{"compound": "intermetallic Sc4Ag2ZnGa", "space_group": "No. 166", "method": "DFT-PBEsol", "density of states within about 0.4 eV of the Fermi energy [states/eV per atom]": 0.951}
{"compound": "ZnInSiN3", "space_group": "No. 9", "method": "DFT-PBEsol", "polycrystalline shear modulus in the Voigt-Reuss-Hill approximation [GPa]": 87.95, "VRH-averaged elastic modulus E [GPa]": 226.5, "polycrystalline Poisson's ratio ν (Hill average)": 0.287, "aggregate compressional wave velocity VP [km/s]": 7.086, "transverse sound velocity vt of the polycrystalline aggregate [km/s]": 3.870, "Debye temperature ΘD from the average sound velocity [K]": 564.5}
{"compound": "cesium cadmium zinc arsenide CsCdZn3As3", "space_group": "No. 25", "system": "neutral Zn self-interstitial, simulation box of 32 atoms", "method": "DFT (LDA)", "largest local spin magnetic moment μ_spin [μB]": 0.000}
{"compound": "sodium silver gallium sulfide NaAgGa2S4", "space_group": "No. 82", "system": "neutral vacancy on the Ga sublattice (site 1 of 2), simulation box of 32 atoms", "method": "DFT (r2SCAN)", "mean radial displacement of the defect's first coordination shell (positive outward) [Å]": -0.090, "maximum host-atom displacement [Å]": 0.145}
{"compound": "MgSnN2", "space_group": "Pna21", "system": "(100) surface, 14.8 Å film", "method": "HISS", "remark": "doubtful: it includes the strain energy of another functional's geometry", "surface energy γ [J/m^2]": 1.90}
{"compound": "cobalt tungsten silicide Co2WSi2", "space_group": "No. 139", "system": "Mo on the W site, 1 in every 5 substituted", "method": "DFT (r2SCAN)", "substitution energy [eV]": -0.65}
{"compound": "Ta3W2Mo", "space_group": "P4/mmm", "system": "(110) surface, 9.1 Å film", "method": "DFT-PBEsol", "surface energy γ [J/m^2]": 3.07}
{"compound": "tin silicide SnSi11", "space_group": "No. 6", "system": "As on the Si site (site 6 of 11), 1 in every 22 substituted", "method": "TPSS", "remark": "doubtful: it includes the strain energy of another functional's geometry", "substitution energy [eV]": 0.37}
{"compound": "C7NH3Se", "space_group": "No. 1", "method": "rVV10", "formation enthalpy [eV atom⁻¹]": 0.04}
{"compound": "MoRh2Co", "space_group": "I4/mmm", "method": "DFT-PBEsol", "formation enthalpy [eV atom⁻¹]": -0.13}
{"compound": "Hf3Te2", "space_group": "I4/mmm", "system": "Bi substituting for Hf (13-fold site), 1 in 15", "method": "rVV10", "density of states within about 0.4 eV of the Fermi energy [states/eV per atom]": 0.576}
{"compound": "TiMoSeTe3", "space_group": "No. 2", "system": "neutral vacancy on the Se sublattice, 24-atom cell, μi = μi(pure element)", "method": "hybrid DFT (HSE06)", "remark": "doubtful: it includes the strain energy of another functional's geometry", "defect formation energy [eV]": 2.16}
{"compound": "CdHg4Se2Te3", "space_group": "No. 160", "method": "TASK", "calculated band-gap energy [eV]": 0.00}
{"compound": "Sb6SeTe8", "system": "neutral vacancy on the Te sublattice (site 2 of 4) in a sheet, 30-atom cell, μi = μi(pure element)", "method": "PET-OMat-S+D3(BJ) (machine-learned potential)", "defect formation energy [eV]": 1.28}
{"compound": "intermetallic Ca2Pt3Sn", "space_group": "No. 166", "system": "Au on the Pt site, 1 in every 12 substituted", "method": "optB88-vdW", "density of states within about 0.4 eV of the Fermi energy [states/eV per atom]": 0.449}
{"compound": "intermetallic Ta2Nb5", "system": "thin film exposing the (0001) face, thickness ≈ 13 Å, indexed as {111} in the underlying cubic cell, Ti substituted for the outermost Ta", "method": "DFT (r2SCAN)", "calculated band-gap energy [eV]": 0.00}